DFT results

When ordered Sn0.25Ge0.75Te (space group Pm-3m) is calculated with DFT (PBEsol), the computed energy band gap is 0.00 eV.
We ran rigid-ion Morse (force field) on the (10-10) surface of Mg2ZnO3 (space group P-3m1) (5.1 Å film) and found that its surface energy is 2.28 J/m^2.
We ran DFT (PBE) on a (11-20) slab of CoAg (space group P-6m2) (5.4 Å film) and found that its geometric slab thickness excluding atomic radii is 4.387 Å.
We ran PBE+D3(BJ) on a two-dimensional (2D) nanosheet of Cu2TeS2Se2 (space group Fmm2) (1 layer) and found that its nearest-neighbor distance averaged over all atoms is 2.369 Å, its thickness excluding van der Waals radii is 2.908 Å, its a is 7.621 Å and its b-axis lattice constant is 7.791 Å.
We ran DFT (PBEsol) on a (100) slab of PtGe2 (platinum digermanide) (space group Pnnm) (14.4 Å film) and found that its workfunction is 4.85 eV.
When a (001) slab of rock-salt magnesium sulfide (space group Fm-3m) (7.8 Å film) is calculated with DFT (PBE), the CBM depth below vacuum is 2.85 eV.
We ran PET-OMat-S (machine-learned potential) on a neutral missing Mo atom in TaMoS3Se (space group P3m1) (24-atom cell, from the pure elements) (remark: doubtful: it includes the strain energy of another functional's geometry) and found that its defect formation enthalpy ΔHf is 5.33 eV.
When a two-dimensional (2D) nanosheet of Hg2PI (space group R3m) (2 layers) is calculated with PBE+D3(BJ) (remark: doubtful), the workfunction is 3.70 eV.
When AlB3P2As2 (space group R3m) is calculated with PET-OMAD-S (machine-learned potential), the E_form is -0.14 eV/atom.
We ran PET-MAD-S 1.6 (machine-learned potential) on ordered Ga0.5Al0.5P (space group P-4m2) and found that its V/N is 20.4 Å³ per atom.
When MgPd2PtN3F3 (space group Pm) is calculated with PET-MAD-S 1.6 (machine-learned potential), the E_form is -0.58 eV/atom.
When 2H-TaS2 (space group P63/mmc) is calculated with optB88-vdW, the N(E) within ~0.2 eV of EF is 0.763 states/eV per atom.
When a (010) slab of PtZnGa2Al2 (space group R3m) (6.3 Å film) is calculated with DFT (PBEsol), the surface energy is 1.16 J/m^2.
We ran DFT (PBEsol) on a neutral missing N atom (site 3 of 6) in In2Ga3AlN6 (space group P3m1) (48-atom cell, from the pure elements) and found that its defect formation enthalpy ΔHf is 2.62 eV.
We ran DFT (PBEsol) on the neutral Ba self-interstitial in Ba2TiNbO6 (space group P4/mmm) (30-atom cell) and found that its N(E) within ~0.4 eV of EF is 0.215 states/eV per atom.
We ran DFT (PBEsol) on Ti substituting for V in LuVS4 (space group I41/amd) (1 in 6) and found that its a is 8.725 Å, its unit cell dimension c is 7.117 Å, its ⟨dNN⟩ (dopant site, 4-fold coordination) is 2.209 Å and its change in cell volume per atom is 0.830 %.
When Cl replacing S in CdI2-type hafnium disulfide (1 in 18) is calculated with r2SCAN+D3(BJ), the a is 3.618 Å, the unit cell dimension c is 5.905 Å, the ⟨dNN⟩ (dopant site, 3-fold coordination) is 2.678 Å and the change in cell volume per atom is -0.221 %.
When a (11-20) slab of ordered Ga0.8Al0.2Sb (space group R3m) (6.5 Å film) is calculated with PBE0 (remark: doubtful: the step to a band edge, which was taken from another method's bands, may not hold here), the CBM depth below vacuum is 4.23 eV.
We ran MACE-MPA-0 (machine-learned potential) on a (110) slab of ZrTi2N3 (space group I4/mmm) (4.4 Å film) and found that its surface energy is 1.39 J/m^2.
We ran DFT (PBE) on a sheet of RhAsI (remark: doubtful) and found that its workfunction is 4.58 eV.
When Nb replacing Ta in a sheet of TaSe2 (tantalum diselenide) (1 in 12) is calculated with DFT (PBEsol), the ΔE_sub is -0.25 eV.
When a neutral Ga-on-La antisite defect in LaGaO3 (lanthanum gallate) (space group Imma) (30-atom cell, from the pure elements) is calculated with optB88-vdW (remark: doubtful: it includes the strain energy of another functional's geometry), the defect formation enthalpy ΔHf is 6.16 eV.
When a (11-20) slab of InGa2PAs2 (space group P3m1) (6.1 Å film) is calculated with hybrid DFT (HSE06), the computed energy band gap is 0.98 eV.
When a sheet of Bi3SbTeSe5 is calculated with DFT (PBEsol), the nearest-neighbor distance averaged over all atoms is 2.862 Å, the thickness excluding van der Waals radii is 7.202 Å, the a is 4.123 Å, the b-axis lattice constant is 7.143 Å, the mean interatomic distance between tellurium and its 3 nearest neighbouring atoms is 3.122 Å and the mean interatomic distance between selenium and its 3 nearest neighbouring atoms is 2.881 Å.
We ran DFT (r2SCAN) on a neutral missing Zr atom in a sheet of ordered Hf0.5Zr0.5Se2 (24-atom cell) and found that its largest local spin magnetic moment μ_spin is 0.283 μB.
We ran DFT (PBEsol) on ordered Mg0.5Zn0.5Se (space group R3m) and found that its V/N is 24.2 Å³ per atom.
When a neutral interstitial H atom in Al2O3 (alumina) (space group R-3) (70-atom cell, O-rich) is calculated with DFT (PBE) (remark: doubtful: it includes the strain energy of another functional's geometry), the defect formation enthalpy ΔHf is 4.42 eV.
We ran DFT (PBEsol) on a (010)-oriented slab of InPb (about 10 Å thick ({110} on the underlying cubic axes), with Tl for the outermost In) and found that its nearest-neighbor distance averaged over all atoms is 3.308 Å, its thickness excluding van der Waals radii is 8.421 Å and its substituent–host nearest-neighbor distance in the film is 3.318 Å.
When a two-dimensional (2D) nanosheet of ordered GaTe0.5Se0.5 (space group P6_3mc) (2 layers) is calculated with DFT-LDA (remark: doubtful), the VBM depth below vacuum is 4.96 eV.
We ran r2SCAN+SOC on a two-dimensional (2D) nanosheet of Bi2SSeTe (space group R3m) (1 layer) (remark: doubtful: it includes the strain energy of another functional's geometry) and found that its E_form is -0.30 eV/atom.
When La substituting for Y in Y2O3 (space group R-3c) (1 in 12) is calculated with DFT (PBEsol), the ΔE_sub is 0.56 eV.
We ran MACE-MPA-0+D3(BJ) (machine-learned potential) on a neutral missing O atom (site 1 of 2) in Na2CO3 (sodium carbonate) (space group P-1) (36-atom cell, from the pure elements) and found that its defect formation enthalpy ΔHf is 5.01 eV.